Task: estimate the r²SCAN+rVV10 result for the 197Au Mössbauer spectrum of TlAuPSe2S (C2/m).
Answer: quadrupole splitting (Au) -4.89 mm/s, field gradient Vzz (Au) -45.9 ×10²¹ V/m² and field gradient's asymmetry (Au) 0.16

Q: What does DFT (r2SCAN) give for the 189Os Mössbauer spectrum of K3FeOs2O9 (P-3m1)?
A: The quadrupole coupling (Os) is -1.79 mm/s, the field gradient Vzz (Os) is -2.52 ×10²¹ V/m² and the field gradient's asymmetry (Os) is 0.00.

Q: What does hybrid DFT (HSE06) give for interstitial Cu in trigonal Te (P3121)?
A: The transition level above valence band (+1/0) is 0.60 eV.

Q: What does r²SCAN + spin-orbit coupling give for hexagonal MnMg₄B₁₀ (P6/mmm, no. 191)?
A: The magnetic anisotropy constant is 0.091 MJ/m³ and the magnetic anisotropy energy is 0.079 meV per magnetic atom.

Task: estimate the hybrid DFT (HSE06) result for interstitial H in orthorhombic ZnSb (Pbca).
Answer: transition level above valence band (+1/-1) 0.23 eV and transition level below conduction band (+1/-1) 0.39 eV

Task: estimate the DFT (r2SCAN) result for trigonal ordered Cs₀.₅Rb₁.₅OsO₄ (P-3m1, no. 164).
Answer: quadrupole coupling size (Os) 38.5 MHz and highest NQR line (Os) 19.3 MHz

Q: What does r²SCAN+U give for cubic GaNi₂O₄ (Fd-3m, no. 227)?
A: The absorption of a small sphere in water (400 to 700 nm) is 19 μm²/μm³ and the absorption of a small sphere in water (700 to 1350 nm) is 18 μm²/μm³.

Task: estimate the r²SCAN + spin-orbit coupling result for monoclinic IrCo (C2/m, no. 12).
Answer: orbital moments (spins along [0.13 0 1], Co) 0.086 μB, orbital moments (spins along [0.13 0 1], Ir) 0.025 μB, orbital moments (spins along [1 0 −0.13], Co) 0.068 μB and orbital moments (spins along [1 0 −0.13], Ir) 0.020 μB

Task: estimate the r²SCAN+rVV10 with HSE06 band edges result for Pca21 HfO2(110) on P3121 BeF2(10-10).
Answer: valence offset (film less substrate) 2.97 eV and conduction offset (film less substrate) -2.06 eV

Q: What does r²SCAN+rVV10 give for rhombohedral HgCs₄Sb₂ (R-3m, no. 166)?
A: The field gradient Vzz (Hg) is -65.9 ×10²¹ V/m², the field gradient's asymmetry (Hg) is 0.00, the quadrupole coupling size (Hg) is 617 MHz and the highest NQR line (Hg) is 308 MHz.

Task: estimate the DFT (r2SCAN) result for Ir-193 Mossbauer data on tetragonal IrGdBN (P4/nmm, no. 129).
Answer: quadrupole splitting (Ir) 6.88 mm/s, field gradient Vzz (Ir) 44.6 ×10²¹ V/m² and field gradient's asymmetry (Ir) 0.00

Q: What does r²SCAN shifted to the HSE06 gap give for monoclinic Ru₃YBa₄O₁₂ (Cm, no. 8)?
A: The direct absorption at 589 nm is 12 per μm.

Task: estimate the DFT (r2SCAN) result for a MoTa/a-SiO₂ gate stack (remark: a learned potential made the glass).
Answer: unrelaxed work of separation 1.894 J/m²

Task: estimate the r²SCAN+U+rVV10 result for monoclinic VTi₂Cl₆ (C2/m, no. 12).
Answer: Neel temperature 54 K

Q: What does DFT (r2SCAN) give for Au-197 Mossbauer data on monoclinic Zn₄Au₂Zr₃ (C2/m, no. 12)?
A: The quadrupole splitting (Au) is 2.36 mm/s, the field gradient Vzz (Au) is 22.3 ×10²¹ V/m² and the field gradient's asymmetry (Au) is 0.01.

Q: What does r²SCAN+rVV10 give for rhombohedral AuCs₃S₂ (R-3c, no. 167)?
A: The field gradient Vzz (Au) is -60.8 ×10²¹ V/m² and the field gradient's asymmetry (Au) is 0.00.

Task: estimate the DFT (r2SCAN) result for orthorhombic Au₂Pd₃Mg (Cmmm, no. 65).
Answer: field gradient Vzz (Au) -6.62 ×10²¹ V/m² and field gradient's asymmetry (Au) 0.35

Q: What does r²SCAN + spin-orbit coupling give for Ti2MnIr2CuGa2 (P-4m2)?
A: The magnetic anisotropy constant is -0.26 MJ/m³ and the magnetic anisotropy energy is -0.19 meV per magnetic atom.

Q: What does r²SCAN with HSE06 band edges give for a cerium substitutional on hafnium in triclinic ordered Hf₀.₅Ti₀.₅O₂ (P-1, no. 2) (Δμ at the growth limit of lowest defect ΔH_f) (remark: further charges may be stable)?
A: The formation energy with Fermi level at valence band top (charge +2) is -0.62 eV, the formation energy with Fermi level at valence band top (charge 0) is 0.52 eV and the formation energy with Fermi level at valence band top (charge -1) is 4.08 eV.

Task: estimate the r²SCAN + spin-orbit coupling result for C6H3FeN2O5 (C2/c).
Answer: magnetic anisotropy constant 0.022 MJ/m³ and magnetic anisotropy energy 0.023 meV per magnetic atom

Q: What does r²SCAN+U give for monoclinic Zn₂Eu₂P₃ (C2/m, no. 12)?
A: The Curie Weiss temperature is 40 K.

Task: estimate the DFT (r2SCAN) result for orthorhombic Ag₂BaSiS₄ (I222, no. 23).
Answer: rms displacement along one axis at 298 K (Ag) 0.179 Å, rms displacement along one axis at 298 K (Ba) 0.114 Å, rms displacement along one axis at 298 K (Si) 0.095 Å and rms displacement along one axis at 298 K (S) 0.111 Å

Task: estimate the DFT (r2SCAN) result for tetragonal BeHgSe₂ (I-42d, no. 122).
Answer: field gradient Vzz (Hg) 11.3 ×10²¹ V/m², field gradient's asymmetry (Hg) 0.00, quadrupole coupling size (Hg) 106 MHz and highest NQR line (Hg) 52.9 MHz

Q: What does r²SCAN + spin-orbit coupling give for gamma-FeLiO₂?
A: The magnetic anisotropy constant is 0.78 MJ/m³ and the magnetic anisotropy energy is 0.17 meV per magnetic atom.

Q: What does r²SCAN+rVV10 with HSE06 band edges give for La on Ba's site in BaBi2O4 (C2/m) (in the growth that favours it most) (remark: further charges may be stable)?
A: The formation energy with Fermi level in mid gap is -0.23 eV.

Task: estimate the r²SCAN+rVV10 shifted to the HSE06 gap result for tetragonal ordered Hg₀.₅Zn₀.₅Cl (I4/mcm, no. 140).
Answer: direct absorption at 589 nm 26 per μm

Task: estimate the DFT (r2SCAN) result for the 189Os Mössbauer spectrum of TlOsF6 (R-3m).
Answer: quadrupole coupling (Os) -1.62 mm/s, field gradient Vzz (Os) -2.28 ×10²¹ V/m² and field gradient's asymmetry (Os) 0.01

Q: What does HSE06 + spin-orbit coupling give for hole carriers in tetragonal HfGeTe (P4/nmm, no. 129)?
A: The Seebeck coefficient at 900 K (doping 1e+18 per cm³) is 4 μV/K, the Seebeck coefficient at 900 K (doping 1e+19 per cm³) is 4 μV/K, the Seebeck coefficient at 900 K (doping 1e+20 per cm³) is 4 μV/K and the Seebeck coefficient at 900 K (doping 1e+21 per cm³) is 7 μV/K.

Q: What does HSE06 + spin-orbit coupling give for holes in IrP3O9 (P-1) (remark: The holes are so heavy that they may hop rather than move in bands, which the calculation assumes)?
A: The Seebeck coefficient at 300 K (doping 1e+21 per cm³) is 143 μV/K.

Q: What does DFT (r2SCAN) give for tetragonal PtRh₄La₂Sb₃ (P-4m2, no. 115)?
A: The field gradient Vzz (Pt) is -4.56 ×10²¹ V/m² and the field gradient's asymmetry (Pt) is 0.00.

Q: What does r²SCAN+rVV10 give for trigonal BSeF (P3m1, no. 156) (evaluated at temperature T = 300 K)?
A: The median speed (heat carriers along the worst direction) is 1.1 km/s.

Q: What does r²SCAN+rVV10 with HSE06 band edges give for an aluminum substitutional on silicon in tetragonal SiSe₂ (I-42d, no. 122) (remark: further charges may be stable)?
A: The relaxation energy (electron capture at charge 0) is 0.23 eV, the mean phonon energy (electron capture at charge 0) is 40 meV, the lower bound on the Huang Rhys factor (electron capture at charge 0) is 5.7, the classical barrier to nonradiative capture (electron capture at charge 0) is 6.74 eV, the emission peak if radiative (electron capture at charge 0) is 2.48 eV and the emission width at 300 K (electron capture at charge 0) is 0.28 eV.